- Re (P6₃/mmc), in shear on (10-10) along [-12-10], other stresses relaxed: r²SCAN (remark: in r2SCAN the structure is unstable, or nearly so, even before it's strained) linear-elastic shear modulus 171 GPa
- S₂Sn (P-3m1), 1T polytype, in shear on (0001) along [1-100], other stresses relaxed: r2SCAN+rVV10 (remark: the indices depend on the axes' setting, which may be turned 180° about c from the usual one) linear-elastic shear modulus 9.7 GPa
- AlRh (Pm-3m), in shear on (110) along [001], other stresses relaxed: r²SCAN linear-elastic shear modulus 123 GPa
- O₂Ti (I4₁/amd), anatase structure, in shear on (001) along [010], other stresses relaxed: r²SCAN linear-elastic shear modulus 51 GPa